Crystal, Space group, Case, Functional, Remark, Result
complex of one oxygen vacancy and 2 hydrogen atoms near the a-Al2O3/a-SiO2 interface, -, 2.1 angstroms inside the Al2O3 (amorphous) from interface 1, DFT (r2SCAN), one site in one model; shallow levels aren't counted; the passivant doesn't stay bonded at the defect, lowest-formation-energy charge state with the Fermi level at the valence band edge of amorphous Al2O3 4 e; defect charge state with the Fermi level at the conduction band edge of amorphous Al2O3 0.00 e
beta-ditantalum hydride, C222, "crystal structure from r²SCAN, cell edges a, b, c in order of increasing length", DFT (r2SCAN), -, "a-axis ρ₀λ figure of merit in the constant-mean-free-path approximation 7.93 ×10⁻¹⁶ Ω m²; product of bulk resistivity and electron mean free path for current along b, with constant mean free path 9.72 ×10⁻¹⁶ Ω m²; product of bulk resistivity and electron mean free path for current along c, with constant mean free path 9.90 ×10⁻¹⁶ Ω m²; ρ·λ (constant-MFP model, with ρ taken as 3/Tr σ) 9.09 ×10⁻¹⁶ Ω m²"